Ru2N (R-3m) (+1.8% shear deformation between [0001] and [1-100]) was studied in PBEsol, where its density of electronic states g(E) within roughly 0.2 eV on either side of the Fermi level equals 1.062 states/eV per atom and its ⟨vF⟩ equals 4.328 10⁵ m/s.

Within PBE, CoNi2Cu (C2/m) (+2% biaxial strain in the (001) plane, other dimensions held) is found to have a density of electronic states g(E) within roughly 0.2 eV on either side of the Fermi level of 1.074 states/eV per atom, a ⟨vF⟩ of 2.618 10⁵ m/s, a spin polarization near the Fermi level of -67.34 % and a maximum site-projected spin moment of 1.740 μ_B.

Within revPBE+D3(BJ), Hg3Cd (P63/mmc) (in the Ag3Cd lattice) (remark: doubtful) is found to have a density of electronic states g(E) within roughly 0.2 eV on either side of the Fermi level of 0.256 states/eV per atom.

V6SiAs (Pm-3) was studied in PBE, where its density of electronic states g(E) within roughly 0.2 eV on either side of the Fermi level equals 1.056 states/eV per atom.

GeSiCSn (R3m) was studied in rVV10, where its density of electronic states g(E) within roughly 0.2 eV on either side of the Fermi level equals 0.395 states/eV per atom and its ⟨vF⟩ equals 7.682 10⁵ m/s.

Within r2SCAN, LiAu3 (Pm-3m) (remark: doubtful) is found to have a density of electronic states g(E) within roughly 0.2 eV on either side of the Fermi level of 0.255 states/eV per atom.

CaTiAsCl (Pmm2) was studied in PBEsol (remark: doubtful), where its density of electronic states g(E) within roughly 0.2 eV on either side of the Fermi level equals 0.560 states/eV per atom, its ⟨vF⟩ equals 2.549 10⁵ m/s and its maximum site-projected spin moment equals 1.218 μ_B.

A sheet of CuSnO2 (+2% uniaxial strain along a shortest lattice vector, other dimensions held) was studied in PBE+D3(BJ)+U (remark: doubtful), where its density of electronic states g(E) within roughly 0.2 eV on either side of the Fermi level equals 0.299 states/eV per atom.